methylated amorphous SiO2 with 2.8 × 10¹⁴ Si-CH3/cm² and 1.4 × 10¹⁴ OH/cm² (SiOCH model), reaction O-H* + Mo(NMe2)4 → O-Mo(NMe2)3* + HNMe2 (Mo(NMe2)4 = tetrakis(dimethylamido)molybdenum), 1.45 nm² cell, gas at 10 Pa
functional: transition-state theory on optB88-vdW//r²SCAN+rVV10
remark: r2SCAN+rVV10 missed its lab check on sticking probabilities; its electronic state is in doubt; one patch of a glass that a learned potential made; the slab may have a lower form
common logarithm of the net per-site reaction rate in s⁻¹ at 150 °C, competition from other reactions ignored: 4.2
common logarithm of the net per-site reaction rate in s⁻¹ at 250 °C, competition from other reactions ignored: 4.1
common logarithm of the net per-site reaction rate in s⁻¹ at 350 °C, competition from other reactions ignored: 4.1
common logarithm of the net per-site reaction rate in s⁻¹ at 450 °C, competition from other reactions ignored: 4.0